Calculated properties

## Rb2SrCaAs2 (space group No. 115), silicon on the arsenic site (Si_As), 1 in 8
r2SCAN results
net spin magnetization integrated over the cell: 1 μ_B

## FePd2Zn, (110) thin film, about 8 Å thick, with Ag for the outermost Zn
vdW-DF-cx results
work function Φ: 4.60 eV

## InSbGeTe4 (space group No. 160)
r²SCAN+rVV10 results
remark: doubtful: the gap is so narrow that the bands may be inverted
harmonic average of the effective mass of holes over crystal directions: 0.271 m₀

## w-InN, lithium on the indium site (Li_In), 1 in 18
MS0 results
remark: doubtful: it includes the strain energy of another functional's geometry
substitution energy: 2.66 eV